Calculated properties

Calculations on a neutral Ni vacancy defect (VNi) (8-fold site) in BaNi4Ga6 (space group No. 187) (33-atom supercell, referenced to the pure elements) with r2SCAN+rVV10 yield a formation enthalpy of 1.1 eV.